Within a mean-field microkinetic model on RPBE//rev-vdW-DF2 (worse than guessing on published processes), thermal atomic layer deposition of W on W(110) using W(C6H6)2, O2 and CH3OH, pulsed in that order (doses: 10 Pa for 2 s then 100 Pa for 10 s then 100 Pa for 10 s, with 5 s purges) (remark: this model missed its lab check; the model has no sink for the precursor's carbon, so any that stays limits growth; saturation is unsure, as dense layers rebuild the surface; no growth of W; that may be false, as this functional puts deposition too far uphill) is found to have a net W growth per cycle (200 °C) of 0.00 atoms/nm², a net W growth per cycle (300 °C) of 0.00 atoms/nm² and a net W growth per cycle (400 °C) of 0.0055 atoms/nm².